With r²SCAN+SOC, we obtain for a neutral Y vacancy (next to 6 Ga, 1 Pd and 7 Pt) in Y2Pt3PdGa2 [P3m1] (32-atom cell) a mean density of states in a window of roughly ±0.4 eV centred on EF of 0.449 states/eV per atom.
Calculations on Y3GeTe2 [P-3m1] with HSE06 yield a calculated energy gap of 0.00 eV.
With r²SCAN, we obtain for Mg2Pt3Pd8 [P-1] an enthalpy of formation of -0.33 eV atom⁻¹.
With GGA-PBEsol, we obtain for a neutral Te self-interstitial in SrPbTeO6 [P312] (27-atom supercell, referenced to the pure elements) an E_f of 1.92 eV.
Calculations on a (100) film of CrRh8 (about 8 Å thick ({110} on the underlying cubic axes)) with PBEsol+DMFT yield a calculated energy gap of 0.00 eV.
Calculations on Co3Al2B2(1 0 0) surface [Cmmm] (5.8 Å thin film) with GGA-PBEsol yield a mean NN distance of 2.091 Å and a minimum interatomic distance of 1.750 Å.
With GGA-PBEsol, we obtain for V2HfMoO8(1 0 0) surface [Cmm2] (9.8 Å thin film) a mean density of states in a window of roughly ±0.2 eV centred on EF of 0.322 states/eV per atom, a spin polarization near EF of 38.07 % and a maximum site-projected spin moment of 1.381 μ_B.
Calculations on the (001) surface of Fe5Co6Ga [Immm] (17.9 Å film) with optB86b-vdW yield a mean density of states in a window of roughly ±0.2 eV centred on EF of 0.699 states/eV per atom, a spin polarization near EF of -50.33 % and a maximum site-projected spin moment of 2.816 μ_B.
Calculations on a neutral Al-on-Cu antisite defect (next to 3 Al, 1 Co, 3 Cu and 4 Hf) in Hf2CoCu3Al2 [P3m1] (simulation box of 32 atoms) with optB88-vdW yield a mean density of states in a window of roughly ±0.4 eV centred on EF of 0.451 states/eV per atom.
Calculations on ZnTiO3(0 1 0) surface [Cmc21] (6.8 Å thin film) with HSE06 yield a mean NN distance of 1.888 Å, a film thickness (nucleus to nucleus) of 5.064 Å and a minimum interatomic distance of 1.854 Å.
Calculations on neutral N in an interstitial position in Ba2Pd3In [R-3m] (24-atom supercell, referenced to the pure elements) with TM (remark: doubtful: it includes the strain energy of another functional's geometry) yield an E_f of 0.62 eV.
Calculations on ZrCd3(1 1 1) surface [Pm-3m] (7.5 Å thin film) with TM (remark: doubtful: it includes the strain energy of another functional's geometry) yield a surface energy per unit area of 1.45 J m-2.